rev-vdW-DF2 on r²SCAN+rVV10 geometries predicts that one H2 molecule in SiO2 in the amorphous state (at one cell's bottleneck, in a ring of 7 Si and 7 O atoms, centred 2.27 Å from the nearest atom of the undisturbed glass, closest contact H to O 2.11 Å) (remark: not checked against measurements; a learned potential made the glass) has an activation energy of permeability (peak of the lowest-barrier path across the glass, gas-phase reference) of 0.36 eV and an overall diffusion barrier along the optimal minimum-energy path (MEP) through the glass, referenced to the lowest-energy site of 0.51 eV.